[r2SCAN+SOC] Cu1 In1 Sn6 (R-3), -2.4% axial strain in the [1-100] direction (remark: doubtful): density of states within about 0.2 eV of the Fermi energy = 0.378 states/eV per atom
[DFT-LDA] FeMn (R-3m) (remark: not the ground state; doubtful): density of states within about 0.2 eV of the Fermi energy = 1.675 states/eV per atom, average band velocity magnitude at EF = 3.097 10⁵ m/s